First-principles data

crystal	system	functional	remark	energy difference ΔE relative to the polar phase [meV per 4-atom cell]
SiGeSeTe in SnS-type monolayer form, Si and Te up, Ge and Se down	zero-polarization structure, full cell relaxation	r²SCAN+rVV10	not checked against measurements; the gap closes away from the polar form, so it's sensitive to the k-mesh	108.04